Simulation summary

Compound & Symmetry & Case & Functional & Result \\
\hline
VScMg$_{2}$O$_{6}$ & R3, No. 146 & - & evGW0@r2SCAN & computed VBM–CBM gap 4.80 eV \\
Al$_{3}$In$_{3}$P$_{2}$As$_{4}$ & P3m1, No. 156 & (0001) biaxial strain, ε = +0.75% & HSE06 hybrid DFT & volume per atom 24.9 A^3/atom \\